Computed values

4H-SiC (P63mc), O on C's site next to Ti on Si's site, 4H polytype, charge -1, spin 1/2, on the hexagonal site of C and the quasi-cubic site of Si, about Cs symmetry, nucleus: Si with 3 C at 1.88 to 1.93 Å and 1 Ti at 2.61 Å, 2.61 Å from the atom with the most spin by PBEsol on HSE06 geometries => Voronoi atomic spin population ρ 0.030 electrons
wurtzite AlN (No. 186), titanium–zirconium complex (Ti_{Al}–Zr_{Al}), charge 0, spin 1, about Cs symmetry, nucleus: Zr with 5 N at 2.03 to 2.70 Å, part of the defect, 2.81 Å from the atom with the most spin by r2SCAN on HSE06 geometries (remark: the ground state is unsure) => Voronoi atomic spin population ρ 0.432 electrons
baddeleyite-type HfO2, tin–tungsten complex (Sn_{Hf}–W_{Hf}), charge 0, spin 1, about C1 symmetry, nucleus: Hf with 7 O at 2.05 to 2.25 Å, 3.42 Å from the atom with the most spin by DD-PBE0 on HSE06 geometries => Voronoi atomic spin population ρ 0.005 electrons
hexagonal La2O3 (No. 164), silicon–vacancy complex (Si_{La}–V_{O}), charge 0, spin 1/2, on the O site with 4 La at a mean 2.39 Å, about Cs symmetry, nucleus: La with 7 O at 2.36 to 2.77 Å, 3.99 Å from the atom with the most spin, mean of 2 alike by PBEsol on HSE06 geometries (remark: this charge is never the stable one) => Voronoi atomic spin population ρ 0.004 electrons
rutile TiO2 (P42/mnm), Ru on Ti's site, charge +3, spin 1/2, about Cs symmetry, nucleus: Ti with 6 O at 1.84 to 2.11 Å, 3.09 Å from the atom with the most spin, mean of 2 alike by HSE06 => Voronoi atomic spin population ρ 0.011 electrons, s-orbital spin population in the atom's PAW sphere 0.002 electrons, N_p↑ − N_p↓ in the atom's PAW sphere 0.006 electrons, N_d↑ − N_d↓ in the atom's PAW sphere 0.005 electrons
beta-Ga2O3 (C2/m), Pb on Ga's site, charge 0, spin 1/2, on the Ga site with 6 O at a mean 2.00 Å, about Cs symmetry, nucleus: Pb with 6 O at 2.19 to 2.35 Å, part of the defect and with the most spin by PBEsol on HSE06 geometries (remark: this charge is never the stable one) => Voronoi atomic spin population ρ 0.244 electrons
diamond cubic Si (No. 227), gold–chromium complex (Au_{Si}–Cr_{i}), charge +1, spin 1, about C3v symmetry, nucleus: Cr with 9 Si at 2.49 to 2.77 Å and 1 Au at 2.59 Å, part of the defect and with the most spin by r2SCAN on HSE06 geometries (remark: may be spin-contaminated) => Voronoi atomic spin population ρ 3.373 electrons
hexagonal GeO2, hafnium substituting for germanium (Hf_{Ge}), charge +1, spin 1/2, about C1 symmetry, nucleus: Hf with 4 O at 1.90 to 2.11 Å, part of the defect, 2.11 Å from the atom with the most spin by r2SCAN on HSE06 geometries => Voronoi atomic spin population ρ -0.023 electrons